DFT results

| formula | case | functional | remark | increase in s-electron count within the atomic sphere relative to the same atom without the defect |
|---|---|---|---|---|
| a-InGaO (In:Ga = 1:1) | In atom (with a share of the trapped electrons; neighbours O at 2.18, 2.22, 2.31, 2.40 and 2.51 Å; nearest metal Ga at 2.86 Å; 1.98 Å from the defect) at an O vacancy with one H 2.1 Å away (charge -1; as H on metal; the missing O was bonded to 2 In and 1 Ga; the metals nearest to the vacant site are Ga at 1.6 Å, In at 2.0 Å, In at 2.2 Å, In at 3.7 Å and Ga at 3.7 Å) | r2SCAN | a learned potential made the glass; it may ionize in a larger cell; metals trap two of the electrons, and in HSE06 such forms are almost never as stable as charge +1 | 0.13 |
| a-GaZnO (Ga:Zn = 1:2) | Ga atom (with a share of the trapped electrons; neighbours O at 1.87, 1.91 and 1.93 Å; nearest metal Zn at 2.51 Å; 1.66 Å from the defect) at an O vacancy (charge 0; the missing O was bonded to 1 Ga and 3 Zn; nearest metals Zn at 1.4 Å, Ga at 1.7 Å, Zn at 1.9 Å, Zn at 2.4 Å and Zn at 3.4 Å) | r2SCAN | a learned potential made the glass | 0.09 |
| In-Ga-Zn oxide (amorphous, 1:4:1 metal atomic ratio) | In atom (with a share of the trapped electrons; neighbours O at 2.16, 2.17, 2.24 and 2.31 Å; nearest metal Ga at 2.94 Å; 1.8 Å from the defect) at an O vacancy holding one H (charge -1; as H on metal; the missing O was bonded to 1 In and 2 Ga; nearest metals In at 1.8 Å, Ga at 1.8 Å, Ga at 2.4 Å, Ga at 3.2 Å and Ga at 3.3 Å) | r2SCAN | a learned potential made the glass; metals trap two of the electrons, and in HSE06 such forms are almost never as stable as charge +1 | 0.12 |